Simulation summary

Within MACE-MPA-0 (machine-learned potential), ScInSSe (space group R3m) is found to have an elastic constant C<sub>44</sub> of 11.84 GPa, a ν (Hill average) of 0.248, a v<sub>L</sub> (polycrystal) of 3.388 km/s, a transverse wave speed c<sub>T</sub> in a polycrystalline solid of 1.960 km/s and an elastic-constant Debye temperature T<sub>D</sub> of 222.8 K. Within PET-MAD-S 1.6 (machine-learned potential), rhombohedral RaBaSe<sub>2</sub> (space group R-3m, rhombohedral) is found to have an elastic constant C<sub>44</sub> of 30.16 GPa, a ν (Hill average) of 0.232, a v<sub>L</sub> (polycrystal) of 3.406 km/s, a transverse wave speed c<sub>T</sub> in a polycrystalline solid of 2.013 km/s and an elastic-constant Debye temperature T<sub>D</sub> of 197.1 K. Within PET-OMat-S (machine-learned potential), Ag6InSb (space group P-6m2) is found to have an elastic constant C<sub>44</sub> of 21.28 GPa, a ν (Hill average) of 0.402, a v<sub>L</sub> (polycrystal) of 3.128 km/s, a transverse wave speed c<sub>T</sub> in a polycrystalline solid of 1.267 km/s and an elastic-constant Debye temperature T<sub>D</sub> of 158.7 K. Within MACE-MPA-0 (machine-learned potential), tetragonal MnNi<sub>5</sub> (space group P4/mmm, tetragonal) (remark: not the ground state) is found to have an elastic constant C<sub>44</sub> of 124.2 GPa, a ν (Hill average) of 0.279, a v<sub>L</sub> (polycrystal) of 5.746 km/s, a transverse wave speed c<sub>T</sub> in a polycrystalline solid of 3.179 km/s and an elastic-constant Debye temperature T<sub>D</sub> of 471.7 K. Y3Pt2NiGa3 (space group P-62m) was studied in GGA-PBEsol, where its elastic constant C<sub>44</sub> equals 63.42 GPa, its ν (Hill average) equals 0.334, its v<sub>L</sub> (polycrystal) equals 4.323 km/s, its transverse wave speed c<sub>T</sub> in a polycrystalline solid equals 2.161 km/s and its elastic-constant Debye temperature T<sub>D</sub> equals 272.9 K. trigonal Ba<sub>2</sub>Cd<sub>2</sub>O<sub>2</sub>SeTe (space group P3m1, trigonal) was studied in SevenNet-0 (machine-learned potential), where its elastic constant C<sub>44</sub> equals 16.75 GPa, its ν (Hill average) equals 0.341, its v<sub>L</sub> (polycrystal) equals 3.534 km/s, its transverse wave speed c<sub>T</sub> in a polycrystalline solid equals 1.737 km/s and its elastic-constant Debye temperature T<sub>D</sub> equals 191.6 K. tetragonal HfTiMnRh (space group P4mm, tetragonal) was studied in MACE-MPA-0 (machine-learned potential), where its elastic constant C<sub>44</sub> equals 64.98 GPa, its ν (Hill average) equals 0.309, its v<sub>L</sub> (polycrystal) equals 5.048 km/s, its transverse wave speed c<sub>T</sub> in a polycrystalline solid equals 2.655 km/s and its elastic-constant Debye temperature T<sub>D</sub> equals 357.1 K. Within HSE06 hybrid DFT, tetragonal MgAg<sub>2</sub>Se<sub>4</sub> (space group I4<sub>1</sub>/a, tetragonal) is found to have an elastic constant C<sub>44</sub> of 16.47 GPa, a highest zone-center phonon frequency of the computed cell of 242.8 1/cm, a ν (Hill average) of 0.365, a v<sub>L</sub> (polycrystal) of 3.446 km/s, a transverse wave speed c<sub>T</sub> in a polycrystalline solid of 1.590 km/s and an elastic-constant Debye temperature T<sub>D</sub> of 188.8 K.